r2SCAN predicts that Mg6CuAg2In2Al (P4/mmm) has an average volume per atom of 19.3 Å3/atom.